Simulation summary

Calculations on interstitial O atom at the asymmetric Σ75 interface joining (3 4̄ 0) and (2 1̄1 10) faces of fcc Ir grains, 52.2° misorientation (number 68 of 132 candidate sites, most stable first, ranked by a machine-learned force field, solute areal density 0.9 nm⁻²) with GGA-PBEsol (remark: not checked against measurements) yield a segregation energy from its most stable site in bulk Ir (negative if bound) of -0.59 eV.